compound; case; method; remark; result
bare a-InGaZnO₄ surface; "surface Zn atom (bonded to 3 O, and to P of the adsorbate; 1.6 Å below the adsorbate-free surface's top heavy atom) beside intact adsorbed PH3, coverage 0.86 × 10¹⁴ cm⁻²"; HSE06 ΔSCF on r2SCAN+rVV10 geometries; "its lab check passed, but had no case like this; one small patch, and a learned potential made the glass"; Zn 2p3/2 chemical shift referenced to the substrate's own Zn 2p3/2 line 0.54 eV
hydroxylated wurtzite ZnO(10-10), with 3.0 terminal OH, 3.0 bridging OH and 3.0 H2O per nm²; "surface Zn atom (bonded to 4 O; 1.6 Å below the surface's top heavy atom; one of 8 alike)"; r2SCAN ΔSCF on r2SCAN+rVV10 geometries; -; "Zn 2p3/2 chemical shift referenced to the substrate's own Zn 2p3/2 line 0.33 eV; ΔBE_initial(Zn 2p3/2) vs. substrate peak 0.04 eV; final-state contribution to the Zn 2p3/2 core-level shift relative to the substrate peak 0.29 eV"